Calculated properties

non-crystalline In-Zn oxide of metal composition In:Zn = 2:1, In atom (bonded to 6 O; 2.82 Å from the defect) at an O vacancy holding two H (charge +2; as one H on metal and a hydroxyl; the missing O was bonded to 4 In; nearest metals In at 2.1 Å, In at 2.2 Å, In at 2.7 Å, In at 3.1 Å and In at 3.5 Å) by LAK on r²SCAN geometries (remark: such values missed their lab check, which had only other elements; a learned potential made the glass) => C_Q(¹¹⁵In) -151 MHz
a-InGaZnO (In:Ga:Zn = 10:1:1), In atom (bonded to 4 O; to 5 O without the defect; 3.84 Å from the defect) at an O vacancy (charge +2; the missing O was bonded to 3 In; nearest metals In at 1.9 Å, In at 2.2 Å, In at 2.6 Å, In at 3.5 Å and In at 3.7 Å) by LAK on r²SCAN geometries (remark: such values missed their lab check, which had only other elements; a learned potential made the glass; the structure isn't a minimum in HSE06; includes a lasting rearrangement of the glass) => C_Q(¹¹⁵In) -292 MHz